ZrSe5 (space group Cmcm) by vdW-DF3-opt2 -> volume per atom 26 Å³/atom
sulvanite copper tantalum telluride by HSE06 -> volume per atom 27 Å³/atom